DFT results

Crystal & Space group & System & Functional & Remark & Result \\
\hline
reaction CH3C(CH2)CH2* → tmm* + H* on N-terminated ε-TaN(10-11) & - & tmm: trimethylenemethane & r2SCAN+rVV10//rev-vdW-DF2 & not checked against measurements & reaction energy (each species adsorbed separately) -0.91 eV \\
amorphous In-Zn oxide (In:Zn = 1:1) & - & O atom (bonded to 3 In and 1 Zn; 3.08 Å from the defect) at an O vacancy (charge 0; the missing O was bonded to 1 In and 3 Zn; nearest metals In at 1.5 Å, Zn at 1.7 Å, Zn at 2.4 Å, Zn at 2.4 Å and In at 3.4 Å) & DFT (r2SCAN) & such values missed their lab check; a learned potential made the glass & quadrupole coupling C_Q of ¹⁷O -0.85 MHz; field-gradient asymmetry η 0.52 \\
zincite (ZnO) & - & nitrogen-vacancy pair (N_{O}–Va_{Zn}), charge -2, spin 1/2, about Cs symmetry, nucleus: O with 4 Zn at 1.95 to 2.03 Å, 3.12 Å from the atom with the most spin, mean of 2 alike & PBEsol on HSE06 geometries & - & isotropic ¹⁷O hyperfine coupling a -2.26 MHz; axial ¹⁷O hyperfine coupling b (A∥ = a + 2b) -1.80 MHz; quadrupole coupling eQVzz/h of ¹⁷O 0.63 MHz; net spin on the atom (in its Voronoi cell) 0.008 electrons \\
hydroxylated rutile SnO2 (110) surface with terminal and bridging OH densities of 4.7 and 4.7 nm⁻² respectively & - & reaction O-H* + O-GaMe2* → (O)2GaMe* + CH4 (later ligand exchange; following O-H* + GaMe3 → O-GaMe2* + CH4; the grafted Ga is bonded to one O and one OH of the surface), 1.29 nm² cell & ωB97M-V//r2SCAN+rVV10 & r2SCAN+rVV10 missed its lab check on barriers; other bonds change too; sensitive to the slab's thickness & activation barrier 1.48 eV; reverse barrier (from the adsorbed products) 0.76 eV \\
amorphous indium zinc oxide with an atomic In:Zn ratio of 2:1 & - & O atom (bonded to 3 In and 1 Zn; 3.33 Å from the defect) at an O vacancy holding two H (charge 0; as two H on metals; the missing O was bonded to 2 In and 2 Zn; nearest metals In at 2.1 Å, Zn at 2.2 Å, Zn at 2.3 Å, In at 2.3 Å and Zn at 3.3 Å) & DFT (r2SCAN) & not checked against measurements; a learned potential made the glass; with the core hole its sign may differ & initial-state O 1s binding-energy shift (relative to its element's mean in the defect-free film) -0.01 eV; initial-state O 1s binding-energy shift (relative to the same atom without the defect) 0.21 eV \\
gaseous Nb(NtBu)(OH)3 & - & name: (tert-butylimido)trihydroxoniobium & binary-encounter-Bethe (BEB) theory on Hartree-Fock orbitals with an ωB97M-V threshold & not checked against measurements; Hartree-Fock's electronic state may differ from DFT's & electron-impact ionization rate coefficient (Maxwellian electrons, kT = 2 eV) 4.2e-16 m³/s; electron-impact ionization rate coefficient (Maxwellian electrons, kT = 3 eV) 3.4e-15 m³/s; electron-impact ionization rate coefficient (Maxwellian electrons, kT = 5 eV) 2.3e-14 m³/s; electron-impact ionization rate coefficient (Maxwellian electrons, kT = 10 eV) 1.3e-13 m³/s \\
gaseous Ru(Me-amd)(CO)2⁻ & - & singlet, anion of: dicarbonyl(N,N'-dimethylacetamidinato)ruthenium & ωB97X-D3(BJ) & - & Ru-N distance (center to ligand) 2.165 Å; Ru-C distance (center to ligand) 1.814 Å; C-Ru-C angle 89 degrees; smallest C-Ru-N angle 105 degrees; largest C-Ru-N angle 166 degrees; N-Ru-N angle 62 degrees \\
gas-phase dissociation ZrMeCl3⁻ → ZrCl3⁻ + CH3 & - & - & ωB97M-V//ωB97X-D3(BJ) & not checked against measurements; a ground state's spin is unsure & dissociation energy at 0 K 2.85 eV \\
a-Si3N4 with 4.3 NH2/nm² and 4.3 NH/nm² & - & imidazole adsorbed, 1.16 nm² cell & r2SCAN+rVV10 & not checked against measurements; one patch of a glass that a learned potential made; the slab has a lower form & molecular adsorption energy (negative if bound) -0.96 eV \\
aqueous complex formation ([Pt(H2O)4]^2+ + C3H2O4^2- = [Pt(C3H2O4)(H2O)2] + 2 H2O) & - & ligand, in any protonation state: malonate & ωB97M-V/SMD//B3LYP-D4 with 12 explicit outer waters plus a DLPNO-CCSD(T) correction found without them & the same calculation in ωB97M-V/SMD missed its lab check; the method's mean absolute error on like measurements is 2.3 log units & log10 of the binding constant at 25 °C 13.0 \\
dissociation of adsorbed Ir(acac)3 into adsorbed Ir(CH3C(O)CC(CH3)O)(acac)2 and adsorbed H on Ir(211) & - & acac: acetylacetonate & r2SCAN+rVV10//rev-vdW-DF2 & the same calculation in rev-vdW-DF2 missed its lab check & activation barrier from the adsorbed reactant 0.43 eV; energy of the transition state relative to the gas-phase reactant -3.56 eV \\
the reaction CCC* → C2* + C* on Ru/Si-terminated CsCl-type RuSi(110) & - & - & rev-vdW-DF2 & the barrier may be too low, as DFT didn't follow the whole path & C-C distance in the transition state (breaking bond) 2.25 Å; magnitude of the transition state's imaginary frequency (rigid slab) 173 cm-1; net Bader charge on the adsorbate in the transition state -2.16 e; zero-point correction to the forward barrier -0.07 eV \\
InGaZnO4 with an amorphous structure & - & O atom (neighbours Ga at 1.81 Å (which has 3 O), Zn at 1.99 Å (4 O), In at 2.16 Å (6 O); 1.86 Å from the defect) at an O vacancy (charge +1; the missing O was bonded to 2 Ga and 1 Zn; nearest metals Ga at 1.7 Å, Ga at 1.8 Å, Zn at 2.0 Å, In at 3.7 Å and Zn at 3.8 Å) & HSE06 on r2SCAN geometries & a learned potential made the glass; this form is never the stable one in HSE06 & net s spin on the atom (in its PAW sphere) 0.012 electrons; net p spin on the atom (in its PAW sphere) 0.079 electrons \\
hydroxylated α-Al2O3(0001) surface with 15.3 bridging OH groups per nm² & - & Br atom (bonded to Sn; accepting an H bond from O; one of 4 alike) of intact adsorbed SnBr4, coverage 0.73 per nm² & r2SCAN ΔSCF on r2SCAN+rVV10 geometries & not checked against measurements; a bond of the surface opens; less sure, as electrons probably drifted into a level that the hole pulls down & core-level Br 3d5/2 binding-energy shift (relative to Br bonded to Sn in gaseous SnBr4) -2.63 eV; final-state (screening) part of the Br 3d5/2 shift (relative to Br bonded to Sn in gaseous SnBr4) -0.95 eV \\
bilayer of α-In2Se3 (fourfold side down) in AbBcA BaAcB stacking & - & sites lettered from the bottom, anions in capitals & rev-vdW-DF2 & not checked against measurements; rough, as the gap is nearly or fully closed; a layer's own planes slip at some shifts, so it may keep its form only by symmetry; sensitive to the choice of valence shells & interlayer spacing between the facing atomic planes 2.979 Å \\
(100) facet of HfF4 & - & reaction Hf(acac)3* + F* + Hacac(g) → Hf(acac)4* + HF(g) at a top Hf atom (originally bonded to 6 F), 1.52 nm² cell & RPBE//r2SCAN+rVV10 & not checked against measurements; a state may be metastable; crowded by its periodic images & reaction energy of the ligand's uptake 1.94 eV \\
amorphous In-Ga-Zn oxide (In:Ga:Zn = 1:3:2) & - & Ga atom (bonded to 4 O; 3.27 Å from the defect) at interstitial H (charge +1; as a hydroxyl; nearest metals Zn at 2.4 Å, Zn at 2.5 Å, In at 2.6 Å, Zn at 2.7 Å and Zn at 3.0 Å) & LAK on r2SCAN geometries & such values missed their lab check; a learned potential made the glass & quadrupole coupling C_Q of ⁷¹Ga -9.5 MHz \\
pair of neutral B and Na atoms in vacuum & - & lowest electronic state found, positive if the Na end is positive & scalar-relativistic r2SCAN & - & dipole moment (0.05 Å apart) -0.41 D; dipole moment (0.07 Å apart) -0.78 D; dipole moment (0.1 Å apart) -1.35 D; dipole moment (0.125 Å apart) -1.75 D; dipole moment (0.15 Å apart) -2.07 D; dipole moment (0.2 Å apart) -2.50 D \\
single W atom adsorbed on Ru(0001) at a biaxial strain of −3% & - & - & transition-state theory on PBEsol with r2SCAN+rVV10's prefactor & not checked against measurements & rate per path of hopping in the easiest direction (25 °C) 84 s⁻¹; rate per path of hopping in the easiest direction (100 °C) 11000 s⁻¹; rate per path of hopping in the easiest direction (250 °C) 2.7e+06 s⁻¹; rate per path of hopping in the easiest direction (400 °C) 5.7e+07 s⁻¹ \\
gaseous ScOBr & - & name: bromooxoscandium & r2SCAN-D4//ωB97X-D3(BJ) & not checked against measurements & vertical ionization energy 9.56 eV; adiabatic ionization energy 9.25 eV; vertical electron affinity 1.25 eV; adiabatic electron affinity 1.38 eV; anion vertical detachment energy 1.42 eV \\
tetragonal TiSrO3 & I4/mcm & vacant titanium site, charge -1, spin 1/2, about C1 symmetry, nucleus: Sr with 12 O at 2.50 to 2.94 Å, 2.5 Å from the atom with the most spin & PBEsol on HSE06 geometries & this charge is never the stable one; the state is in doubt; some of the distortion may be the host's own; the sign means little, as η is near 1 & quadrupole coupling eQVzz/h of ⁸⁷Sr -22.0 MHz \\
Ru_Rh defect 4.3 Å below the Rh(111) surface & - & - & RPBE on rescaled rev-vdW-DF2 geometries & the same calculation in rev-vdW-DF2 missed its lab check on pure metals & substitution energy (Ru taken from solid Ru, Rh returned to solid Rh) 0.03 eV \\
solid Ga(C10H18N3)H2 (C10H18N3 has SMILES CN(C)Cc1ccc(CN(C)C)[n-]1) & - & molecular crystal, space group P21/c, 4 formula units per primitive cell, hypothetical packing copied from the Al analogue & rev-vdW-DF2 & - & mean Ga-N bond length 2.220 Å; shortest intermolecular C-H contact 2.57 Å; shortest intermolecular H-H contact 2.16 Å; shortest intermolecular C-C contact 3.41 Å; shortest intermolecular Ga-C contact 3.85 Å \\
cobalt cluster (n = 4) on a monolayer WSe2 support & - & lowest form found, unreacted with the surface & rev-vdW-DF2 & the same calculation in r2SCAN+rVV10 missed its lab check; rests on an intact structure that is metastable against reacting with the surface; a cluster changed between flat and heaped in this method; the flat form isn't level & binding energy per atom against isolated adatoms (positive if bound) 0.76 eV; energy to detach one atom as an isolated adatom 1.45 eV; energy per atom relative to the bulk metal 2.33 eV; binding energy per atom against free atoms (positive if bound) 2.84 eV; energy to split into adsorbed clusters of 2 and 2 atoms 0.98 eV \\